First-principles data

one Br atom on free-standing graphene with a 21.8° tilt boundary of pentagons and heptagons / RPBE-D3(0) on r2SCAN+rVV10 geometries (remark: r2SCAN+rVV10 missed the one such barrier measured; bonds of the sheet break open; a lower site may be missing; the atom probably desorbs more easily than it passes; partly strain, at r2SCAN+rVV10's lattice constant) / activation energy for crossing the sheet from the site where it lands 9.85 eV
Mn adatom on freestanding pristine 1H-WSe2 monolayer, biaxially stretched by 4% / RPBE on r2SCAN+rVV10 geometries (remark: not checked against measurements; a trap on the path costs more to leave; assumes that the spin changes freely) / permeation barrier across the sheet, referenced to the landing site 0.54 eV